r2SCAN run on H interstitial in amorphous In-Sn-Zn-O (In:Sn:Zn = 1:1:1), Fermi level at the conduction band minimum, against ½H2 (remark: a learned potential made the glass; the activation energy is too high, to judge by measurements on In-Ga-Zn oxides) finished: SD over samples of E_f,min + Em,LR, q = +1 = 0.11 eV